When a (110)-oriented Al2 Co1 Ir1 surface (P4/mmm, No. 123) (thickness t = 6.2 Å) is calculated with HSE, the electronic DOS in a window of about ±0.2 eV centered on the Fermi energy is 0.273 states/eV per atom, the DOS spin polarization near E_F is 13.13 % and the maximum local spin moment is 1.750 μ_B. When a (101)-oriented Rh3 Si1 surface (I4/mcm, No. 140) (thickness t = 6.5 Å) is calculated with MS1, the electronic DOS in a window of about ±0.2 eV centered on the Fermi energy is 0.864 states/eV per atom. When a (10-10)-oriented Rh2 Ta3 V3 surface (R32, No. 155) (thickness t = 10.0 Å) is calculated with rMS-RPBEl, the electronic DOS in a window of about ±0.2 eV centered on the Fermi energy is 1.103 states/eV per atom. We ran BEEF-vdW on a (10-10)-oriented Al1 Lu1 Pd1 surface (P-62m, No. 189) (thickness t = 18.6 Å) and found that its electronic DOS in a window of about ±0.2 eV centered on the Fermi energy is 0.685 states/eV per atom. When the (100) surface of SrMgZnGe2 (I-4m2) (10.9 Å film) is calculated with AM05, the electronic DOS in a window of about ±0.2 eV centered on the Fermi energy is 0.380 states/eV per atom. We ran r²SCAN on the (10-10) surface of Nb3CN2 (P-62m) (17.8 Å film) and found that its electronic DOS in a window of about ±0.2 eV centered on the Fermi energy is 0.462 states/eV per atom. When a (10-11)-oriented Ir6 Nb7 surface (R-3m, No. 166) (thickness t = 8.9 Å) is calculated with LDA, the electronic DOS in a window of about ±0.2 eV centered on the Fermi energy is 1.036 states/eV per atom. We ran WC on Mo4 Pt1 Ta5 (P4/mmm, No. 123) and found that its electronic DOS in a window of about ±0.2 eV centered on the Fermi energy is 0.736 states/eV per atom.